Crystal  Symmetry  Case  Functional  Remark  Equilibrium activation enthalpy of vacancy-assisted diffusion, with its most stable site as the zero of energy [eV]
Re  P63/mmc  Ru in solid solution  RPBE on r²SCAN geometries  the same calculation in r2SCAN missed its lab check on differences between solutes  4.89
Os  P63/mmc  Cu in solid solution  PBEsol on r²SCAN geometries  the same calculation in r2SCAN missed its lab check on differences between solutes  6.04